First-principles data

Crystal & Space group & Case & Method & Result \\
\hline
RhAl & Pm-3m & Ar trapped at a vacancy of Rh, Ar next to 8 Al and 6 Rh & r2SCAN meta-GGA & minimum Ar-Al distance 2.68 Å; minimum Ar-Rh distance 3.06 Å; off-centre distance of argon from the closest ideal rhodium site (vacated) 0.00 Å \\
platinum dialuminide & Fm3̄m & interstitial argon atom, lowest-energy site, Ar kicks out Pt and occupies its site, Ar coordinated by 8 Al and 1 Pt, host Pt displaced off-lattice & r2SCAN meta-GGA & minimum Ar-Al distance 2.90 Å; minimum Ar-Pt distance 3.39 Å; off-centre distance of argon from the closest ideal platinum site (vacated) 0.59 Å \\